{"compound": "W(110) (clean) vs. a-HfO₂ (6.7 OH nm⁻²)", "system": "initial uptake of tetrakis(dimethylamido)hafnium after the inhibitor (dimethylamino)trimethylsilane (100 Pa; a full layer wherever it stays), precursor supplied at 10 Pa", "method": "transition-state theory on rev-vdW-DF2//r²SCAN+rVV10 (no better than guessing on published processes)", "remark": "this method missed its lab check on sticking probabilities; first steps on ideal surfaces, not a film's selectivity; one patch of a glass that a learned potential made; the limits are for a further step that takes 1 s or no time; this approach missed its lab check on selectivity; uptake on HfO2 is rough; uptake on W(110) may be too high", "minimum log10 ratio of the uptake rate on W(110) to that on HfO₂ at 150 °C": -7.2, "minimum log10 ratio of the uptake rate on W(110) to that on HfO₂ at 250 °C": -5.8, "upper limit of log10 of the uptake rate on W(110) over that on HfO₂ at 150 °C": 5.7, "upper limit of log10 of the uptake rate on W(110) over that on HfO₂ at 250 °C": 4.6}
{"compound": "MoO₂(NH₂)* dissociation to MoO₂* + NH₂* on β-Mo₂N(001) (Mo/N termination)", "method": "r²SCAN+rVV10//rev-vdW-DF2", "remark": "this method puts whole depositions too far uphill", "reaction energy relative to isolated adsorbed species, without coadsorbate interactions [eV]": -0.05}
{"compound": "amorphous InGaZnO4 (cooled at 270 K/ps)", "system": "In atom (bonded to 6 O at 2.13 to 2.34 Å), defect-free, quenched sample 1", "method": "r2SCAN", "remark": "such values missed their lab check, which had only other elements; a learned potential made the glass; the sign means little, as η is near 1", "¹¹⁵In quadrupole coupling C_Q (eQV_zz/h) [MHz]": -73, "quadrupolar asymmetry parameter ηQ": 0.99}
{"compound": "the aqueous cleavage of the Si-N bond of Si(NH2)3-NH2 (a cluster model of silicon nitride) by water (helped by H2PO4⁻)", "system": "3 further explicit waters, etchant at 1 mol/L, an alternative to the lowest path found, associative path", "method": "ωB97M-V/C-PCM//B3LYP-D4", "remark": "this method missed its lab check; ωB97M-V's Si-N barriers are far below those from measured etch rates", "activation free energy at 25 °C (largest rise from the reactants or any earlier minimum) [kJ mol⁻¹]": 45.0}
{"compound": "rutile SnO₂", "space_group": "P4₂/mnm", "system": "N-on-O substitution, charge +1, spin 1, about Cs symmetry, nucleus: Sn with 6 O at 2.05 to 2.10 Å, 4.83 Å from the atom with the most spin", "method": "PBEsol on HSE06 geometries", "remark": "this charge is never the stable one; the isotropic part lacks core polarization", "Fermi contact term of the ¹¹⁹Sn hyperfine interaction [MHz]": 22.9, "anisotropic part (A∥ − a)/2 of the ¹¹⁹Sn hyperfine interaction [MHz]": -0.58}
{"compound": "beta-Si₃N₄", "system": "B-on-Si substitution paired with a C-on-N substitution, charge -1, spin 1/2, on the N site with 3 Si at a mean 1.73 Å, about Cs symmetry, nucleus: N with 3 Si at 1.72 to 1.74 Å, 2.92 Å from the atom with the most spin, mean of 2 alike", "method": "r²SCAN on HSE06 geometries", "remark": "in a test radical the isotropic part was over 25% off the all-electron value", "isotropic ¹⁴N hfcc [MHz]": 2.94, "b(¹⁴N) in A∥ = a + 2b [MHz]": 0.82}
{"compound": "gas-phase reaction AlH(CH₃)₂ + HI → Al(CH₃)₂I + H₂", "method": "CCSD(T)//ωB97X-D3(BJ)", "molar reaction enthalpy ΔrH at T = 298 K [kJ mol⁻¹]": -149.6}
{"compound": "wurtzite-structure Al₀.₇₅Sc₀.₂₅N with 16.7% of its cation sites occupied by Ga", "system": "fully relaxed, one Al₂₈Sc₁₂Ga₈N₄₈ SQS, lowest unconstrained polarization switching pathway found for 48 f.u.", "method": "LDA", "remark": "not checked against measurements", "barrier height for polarization switching [meV per formula unit]": 79.8}
{"compound": "CH3CH(CH2)CH3 adsorbed on Al-terminated Al3Ta(110)", "method": "RPBE//rev-vdW-DF2", "remark": "the same calculation in rev-vdW-DF2 missed its lab check", "E_f (vs. CH₄(g), H₂(g)) [eV]": 3.12}
{"compound": "α-quartz SiO₂", "space_group": "P3₂21", "system": "P-on-Si substitution paired with an O interstitial, defect charge of +1", "method": "r2SCAN", "remark": "such values missed their lab check", "O 1s XPS binding energy shift from the pristine host (initial-state approximation, one atom 0.8 Å away from the defect center) [eV]": 3.91, "initial-state ΔEB(O 1s), defective minus perfect crystal, for a single atom 1.8 Å from the defect centre (lower signed value of 2 site types there) [eV]": 2.57, "O 1s BE(defective) − BE(pristine), initial state only, single atom, higher-valued of 2 kinds of site at 1.8 Å from the defect centre [eV]": 2.96, "O 1s XPS binding energy shift from the pristine host (initial-state approximation, one atom 1.9 Å away from the defect center) [eV]": 2.60, "O 1s XPS binding energy shift from the pristine host (initial-state approximation, one atom 2.0 Å away from the defect center) [eV]": 2.59, "initial-state O 1s core-level shift (CLS) in binding energy vs. pristine bulk, mean over 2 atoms 3.3 Å from the defect centre [eV]": 0.99}
{"compound": "a C dangling bond (backed by three Si) near the interface of SiO2 on the polar faces of 4H-SiC", "system": "0.9 Å into the 4H-SiC from interface 2, the C face, (000-1), of 4H-SiC against SiO2", "method": "TASK", "remark": "one site in one model; the same calculation in HSE06 failed its lab check", "0/-1 trap level above the valence band edge of 4H-SiC [eV]": 1.47}
{"compound": "NiSi", "space_group": "Pnma", "system": "freestanding 0.84-nm-thick (001)-oriented thin film, 12 atomic layers, Si termination top and bottom, bulk-truncated d12(Si–Ni) = 0.59 Å, ordered Cl adatoms (5.9 nm⁻²) on the top face only", "method": "r2SCAN", "perpendicular offset Δz of Cl above the highest-lying atom of the film [Å]": 2.04, "smallest Cl adatom–Si nearest-neighbour separation [Å]": 2.06}
{"compound": "isolated Sn atom on free-standing monolayer 1H-MoS₂ containing a tilt grain boundary of misorientation angle 21.8° made of 5- and 7-membered rings with Mo-Mo homoelemental bonds", "method": "r²SCAN+rVV10", "remark": "this method missed its lab check", "depth of the deepest binding site below the free-atom energy (positive if bound) [eV]": 3.54, "transition-state energy for penetration relative to the free atom [eV]": -0.67, "ΔE at the most stable site vs. bulk Sn [eV]": -0.15, "energy of the penetration transition state referenced to bulk Sn [eV]": 2.72, "relative energy of the deepest site (zero: adatom on pristine sheet) [eV]": -2.35, "energy at the top of the pass-through path measured from the adatom state on the pristine monolayer [eV]": 0.52}
{"compound": "aqueous reaction HF + H8O6Si4 (SMILES O[Si]1(O)O[SiH2]O[SiH2]O[SiH2]O1) → SiF(OH)2(OSiH2OSiH2OSiH2OH)", "system": "undissociated solutes at 1 mol L⁻¹ in pure water, no explicit solvent molecules", "method": "ωB97M-V/C-PCM//B3LYP-D4", "remark": "checked against only a few measurements", "ΔG of reaction (25 °C) [kJ mol⁻¹]": -3.5}
{"compound": "Al(Me-amd)Cl2 adsorbed on Al-terminated RuAl(100)", "system": "Me-amd: N,N'-dimethylacetamidinate", "method": "detailed balance with unit sticking on r²SCAN+rVV10//rev-vdW-DF2", "remark": "the same calculation in rev-vdW-DF2 missed its lab check on binding energies", "desorption rate constant at 200 °C, log10(k/s⁻¹)": -5.1, "desorption rate constant at 300 °C, log10(k/s⁻¹)": -0.7, "desorption rate constant at 400 °C, log10(k/s⁻¹)": 2.4}
{"compound": "gaseous LaCp3", "system": "name: tris(cyclopentadienyl)lanthanum", "method": "ωB97M-V//ωB97X-D3(BJ)", "C 2p contribution to the hole orbital after ionisation without geometry relaxation [%]": 97, "root-mean-square (RMS) radius of the orbital from which the electron is removed in vertical ionization [Å]": 3.0}